TaAsTe [Immm, no. 71], (100) surface plane, 5.4 Å film
functional: MACE-MPA-0 (machine-learned potential)
γ$_{surf}$: 0.90 J/m²